First-principles data

When lone Re atom on a substrate-free pristine 1T-TiS₂ single layer (where it lands) is calculated with r²SCAN+rVV10, the QTAIM charge of Re is 0.56 e, the Hirshfeld-partitioned spin magnetization on Re is 0.44 Bohr magnetons, the net spin moment is 0.98 Bohr magnetons, the d_min(Re–S) is 2.22 angstrom and the d_min(Re–Ti) is 2.72 angstrom.
When Re/h-BN (one Re atom, pristine unsupported monolayer) (where it lands) is calculated with r²SCAN+rVV10, the QTAIM charge of Re is 0.03 e, the Hirshfeld-partitioned spin magnetization on Re is 4.93 Bohr magnetons, the net spin moment is 5 Bohr magnetons, the d_min(Re–N) is 3.18 angstrom and the d_min(Re–B) is 3.49 angstrom.
When single Re atom on unsupported 1H-phase MoS₂ monolayer with one substitutional O at an upper-face S site (where it lands from above) is calculated with r²SCAN+rVV10, the QTAIM charge of Re is 0.68 e, the Hirshfeld-partitioned spin magnetization on Re is 0.70 Bohr magnetons, the net spin moment is 1 Bohr magnetons, the d_min(Re–O) is 2.03 angstrom, the d_min(Re–S) is 2.21 angstrom and the d_min(Re–Mo) is 2.64 angstrom.
We ran r²SCAN on interstitial Re in amorphous Ta₂N (relaxed from the largest voids, mean over sites) (remark: a learned potential made the glass) and found that its Bader effective charge of Re at the easiest hop's saddle, positive for electron loss is -0.64 e, its atomic volume of Re from Bader analysis, saddle point of the easiest hop is 19.8 Å³, its magnetic moment of Re at the easiest hop's saddle is 0.0 Bohr magnetons and its distance from Re to its nearest atom at the easiest hop's saddle is 2.14 angstrom.